Crystal & Space group & System & Method & Remark & Result & observed \\
\hline
InGaNSb & R3m & - & optB88-vdW & without LO-TO splitting & highest zone-center phonon frequency 504 cm-1 & - \\
rock-salt ZnO & Fm$\bar{3}$m & under biaxial strain of +4.5% in the (001) plane, other dimensions fixed & DFT-PBE & doubtful & lowest optical phonon at the zone centre (negative if imaginary) -41.12 cm⁻¹; mean electronic relative permittivity 6.171 & unstrained ZnO (wurtzite, P63mc): electronic permittivity 3.75 \\
GeSb2SeTe3 & - & sheet, +1.5% biaxial strain in its plane & DFT-PBEsol & - & mean distance to the nearest neighbour 2.933 Å; height between the outermost atoms 10.49 Å; shortest distance from Te to its first shell of neighbours 2.804 Å; longest distance from Te to its first shell of neighbours 3.202 Å & - \\
Mo2SSe3 & P3m1 & -1.5% biaxial strain in the (0001) plane & PBE+D3(BJ) & - & lattice constant a 3.197 Å; lattice constant c 12.63 Å; density 6.845 g/cm³; mean distance to the nearest neighbour 2.477 Å; shortest distance from Mo to its first shell of neighbours 2.401 Å; longest distance from Mo to its first shell of neighbours 2.522 Å & - \\
Zr$_3$Si$_5$C$_4$Ge$_4$ & Pm & - & PET-OMAD-S (machine-learned potential) & without LO-TO splitting & highest zone-center phonon frequency 909 cm-1 & - \\
SrNbO2Te & P4/mmm & - & DFT (LDA) & - & density 6.016 g/cm³; mean distance to the nearest neighbour 2.373 Å; lattice constant a 4.129 Å; lattice constant c 5.506 Å; mean distance from the Te site to its 2 nearest neighbours 2.753 Å & - \\
Sn3SiC2 & P3m1 & -1.2% biaxial strain in the (0001) plane & r2SCAN+rVV10 & - & density of states within about 0.2 eV of the Fermi level 0.248 states/eV per atom; energy relative to the unstrained cell 4.344 meV/atom; mean in-plane stress, positive in tension -3.196 GPa & - \\
Ti$_2$NbCN$_2$ & Immm & - & DFT-PBEsol & - & density of states within about 0.2 eV of the Fermi level 0.363 states/eV per atom & - \\
YSc2N3 & P4/mmm & - & BLYP & - & volume 13.1 Å³/atom & - \\
C15 CaPt$_2$ & Fd$\bar{3}$m & pressurized to 1.5 GPa & AM05 & - & volume 18.1 Å³/atom & - \\
YScAlN$_3$ & Pm & - & MACE-MPA-0 (machine-learned potential) & - & volume 11.8 Å³/atom & - \\
SnS$_2$ & - & atomically thin sheet, +3% in-plane biaxial strain & PET-MAD-S 1.6 (machine-learned potential) & without LO-TO splitting & highest zone-center phonon frequency 348 cm-1 & - \\
Hf$_3$SiSe$_8$ & C2/m & - & DFT (LDA) & - & formation energy -0.95 eV/atom & - \\
Cu2ZnSnO4 & P4mm & at 1 GPa & revPBE+D3(BJ) & - & calculated band gap 0.00 eV & - \\
CsCaI$_2$Br & Pmmm & under biaxial strain of +2% in the (001) plane, other dimensions fixed & DFT (LDA) & - & energy relative to the unstrained cell 5.410 meV/atom; mean in-plane stress, positive in tension 1.119 GPa & - \\
Mg$_2$SiO$_4$ & Pbam & pressurized to 7.5 GPa & SCAN & doubtful: it includes the strain energy of another functional's geometry & enthalpy relative to the Pnma structure 95.18 meV/atom & - \\
TbCo3As & P4/nmm, #129 & - & DFT-PBE & - & formation energy -0.35 eV/atom & - \\
HgCd$_2$Te$_3$ & P3m1 & - & PET-OMat-S (machine-learned potential) & - & lowest optical phonon at the zone centre (negative if imaginary) 22.20 cm⁻¹ & - \\
RhCo & P$\bar{6}$m2 & - & DFT-PBEsol & - & density of states within about 0.2 eV of the Fermi level 1.148 states/eV per atom; mean Fermi velocity 3.466 10⁵ m/s; spin polarisation near the Fermi level -15.83 %; largest spin moment on one atom 1.899 μB & - \\
Ni$_4$GeSi$_3$ & R3 & - & MACE-MPA-0 (machine-learned potential) & - & bulk modulus 174 GPa & - \\
Ag12Sn3Sb & Pmm2 & +0.8% uniaxial strain along [001] & DFT-r2SCAN & - & density of states within about 0.4 eV of the Fermi level 0.252 states/eV per atom; energy relative to the unstrained cell 0.224 meV/atom; uniaxial stress, positive in tension 0.485 GPa & - \\
Sr$_2$HfTiO$_6$ & Pmm2 & - & DFT-r2SCAN & - & lattice constant a 4.026 Å; lattice constant b 7.971 Å; lattice constant c 4.057 Å; density 6.346 g/cm³; mean distance to the nearest neighbour 2.103 Å & - \\
CsAlSeTe & Fmmm & under uniaxial strain of +3% in the [010] direction & PET-MAD-S 1.6 (machine-learned potential) & - & volume 35.1 Å³/atom & - \\
Hf$_3$Co$_2$Ge & Fd$\bar{3}$m & - & DFT-PBE & - & formation energy -0.48 eV/atom & - \\